At the HSE06 on r2SCAN+rVV10 geometries level, a freestanding (111)-oriented HfO2 thin film 2 cation layers thick, cut from the ferroelectric orthorhombic Pca2_1 phase (polar axis c, bare) (remark: not checked against measurements) shows a parent bulk phase energy with the monoclinic (P21/c) bulk set to zero of 72.4 meV per cation and a difference in vacuum energy level, positively poled face minus negatively poled face of -0.88 eV. At the HSE06 on r2SCAN+rVV10 geometries level, an unsupported (100) nanosheet comprising 8 cationic layers of t-Hf0.5Zr0.5O2 (P42/nmc) (indexed on a 3.6 × 3.6 × 5.2 Å cell, Hf and Zr in alternate planes, bare) (remark: not checked against measurements) shows a parent bulk phase energy with the monoclinic (P21/c) bulk set to zero of 124.3 meV per cation. At the one-shot HSE06 on r2SCAN+rVV10 orbitals and geometries level, a free-standing (001) film of 2 cation layers cut from polar orthorhombic (Pca21) ZrO2 (polar axis c, with 2 H2O taken up on each face per 27 Å² cell, faces named by its polarization as cut) (remark: not checked against measurements) shows a parent bulk phase energy with the monoclinic (P21/c) bulk set to zero of 62.4 meV per cation.